{"formula": "ScAgSe2", "sg": "R3m, rhombohedral", "xc": "DFT (PBEsol)", "density [g/cc]": 5.629, "mean nearest-neighbor separation [Å]": 2.594, "lattice constant a [Å]": 3.885, "lattice parameter c [Å]": 21.04, "avg. 1NN shell distance (Se site) [Å]": 2.680, "measured": "ScAgSe2 (orthorhombic, AgErSe2 type, P212121): density = 5.33 g/cm³ (X-ray density)"}
{"formula": "CrGaS2I2", "sg": "Pmm2, orthorhombic", "xc": "rev-vdW-DF2", "density [g/cc]": 4.638, "mean nearest-neighbor separation [Å]": 2.526, "lattice constant a [Å]": 3.727, "cell length b [Å]": 4.766, "lattice parameter c [Å]": 8.863, "mean distance d_avg of the 2 nearest atoms from the I site [Å]": 2.733}
{"formula": "Na2H2SbI", "sg": "Pm", "xc": "DFT (PBE)", "density [g/cc]": 3.432, "mean nearest-neighbor separation [Å]": 2.294, "lattice constant a [Å]": 5.074, "cell length b [Å]": 4.167, "lattice parameter c [Å]": 6.854, "lattice angle β of the conventional cell [degrees]": 97.92}
{"formula": "antifluorite Mg2Pb", "case": "-2% [110] uniaxial strain", "xc": "DFT (PBEsol)", "density [g/cc]": 5.388, "mean nearest-neighbor separation [Å]": 2.935, "minimum first-shell distance around Mg [Å]": 2.935, "longest Mg bond length in the first coordination shell [Å]": 2.961, "⟨ε⊥⟩ [%]": 0.520, "measured": "unstrained Mg2Pb (antifluorite, Fm-3m): density = 5.1 g/cm³"}
{"formula": "cubic perovskite CsMgF3", "xc": "DFT (PBE)", "density [g/cc]": 4.642, "mean nearest-neighbor separation [Å]": 2.300, "lattice constant a [Å]": 4.247, "mean distance d_avg of the 12 nearest atoms from the Cs site [Å]": 3.003}
{"formula": "Ti4GeC3", "sg": "P-43m, cubic", "xc": "DFT (PBEsol)", "density [g/cc]": 4.165, "mean nearest-neighbor separation [Å]": 2.101, "lattice constant a [Å]": 4.928, "mean distance d_avg of the 4 nearest atoms from the Ti site [Å]": 2.148}
{"formula": "Sc2O3", "sg": "Pna2_1, orthorhombic", "xc": "r2SCAN meta-GGA", "density [g/cc]": 3.717, "mean nearest-neighbor separation [Å]": 2.011, "lattice constant a [Å]": 5.405, "cell length b [Å]": 9.173, "lattice parameter c [Å]": 9.940, "avg. 1NN shell distance (Sc site) [Å]": 2.115, "measured": "Sc2O3 (Ia-3): density = 3.9 g/cm³"}
{"formula": "cubic perovskite CsCdF3", "sg": "Pm-3m", "case": "+1.2% uniaxial strain along [001]", "xc": "r2SCAN meta-GGA", "density [g/cc]": 5.521, "mean nearest-neighbor separation [Å]": 2.429, "minimum first-shell distance around Cd [Å]": 2.237, "longest Cd bond length in the first coordination shell [Å]": 2.271, "⟨ε⊥⟩ [%]": -0.288, "measured": "unstrained CsCdF3 (perovskite (cubic), Pm-3m): density = 5.639 g/cm³ (298 K, X-ray)"}
{"formula": "hexagonal close-packed W", "xc": "DFT (PBE)", "density [g/cc]": 18.50, "mean nearest-neighbor separation [Å]": 2.776, "lattice constant a [Å]": 2.776, "lattice parameter c [Å]": 4.946, "mean distance d_avg of the 12 nearest atoms from the W site [Å]": 2.862, "measured": "W (bcc, Im-3m): density = 19.3 g/cm³ (wire)"}
{"formula": "L12 PdCu3", "case": "biaxially strained by -1% in the (001) plane", "xc": "DFT (PBEsol)", "density [g/cc]": 10.16, "mean nearest-neighbor separation [Å]": 2.559, "minimum first-shell distance around Pd [Å]": 2.559, "longest Pd bond length in the first coordination shell [Å]": 2.590, "lattice strain perpendicular to the (001) planes [%]": 1.347}
{"formula": "W3PtS2Se6", "sg": "P3m1, trigonal", "xc": "PBE+D3(BJ)", "density [g/cc]": 9.186, "mean nearest-neighbor separation [Å]": 2.502, "lattice constant a [Å]": 3.263, "lattice parameter c [Å]": 25.19, "mean distance d_avg of the 6 nearest atoms from the Pt site [Å]": 2.554}
{"formula": "Ce4MnFe3Si4", "sg": "P-4m2, tetragonal", "xc": "DFT (PBEsol)", "density [g/cc]": 7.053, "mean nearest-neighbor separation [Å]": 2.503, "lattice constant a [Å]": 4.022, "lattice parameter c [Å]": 13.03, "avg. 1NN shell distance (Ce site) [Å]": 2.927}